Calculated properties

According to AFQMC on cohesion (with the RPA's size correction), Al2BaO7Sb2 [#155] has a cohesive energy by AFQMC of 5.38 eV per atom and a share of the cohesive energy that comes from correlation of 37 %.

At the r2SCAN level, Co3Pt5 [#65] shows a calculated band gap of 0.00 eV.

At the HSE06, with r2SCAN's spin-orbit correction level, YGaTe3 [Cmc21] shows a calculated band gap in the cell of 0.83 eV.

At the HSE06 level, LaB3O6 [C2/c] shows a calculated band gap of 7.40 eV.

According to r2SCAN, the (10-13) surface of Sc3Sn [P63/mmc] has a work function of 3.42 eV.

At the r2SCAN level, Ge6Rh4Y [#121] shows a bulk modulus of 147 GPa.

At the r2SCAN level, B4PuRh [#65] shows a shear modulus of 162 GPa and a Young's modulus of 390 GPa.

At the r2SCAN level, Co4Sc5Zr [#8] shows a density of 5.09 g/cm³, an energy above competing phases of 111 meV/atom, a cohesive energy of 4.62 eV/atom and a states at Fermi level of 0.64 per eV per atom.